First-principles data

Crystal; Space group; Method; Calculated bandgap [eV]
Rb2Pd3Se4; #70; DFT-HSE06; 1.6